Calculated properties

1. hafnium titanium vanadium oxide HfTi2VO8 (Pm), uniaxial [100] strain of +2.4%: DFT-PBEsol largest spin moment on one atom 0.734 μB, energy relative to the unstrained cell 2.717 meV/atom, uniaxial stress, positive in tension 3.456 GPa